First-principles data

Formula  Symmetry  Method  V/N [Å³ per atom]
Cs2Rb2OBr2  I4/mmm  r²SCAN+rVV10  37.6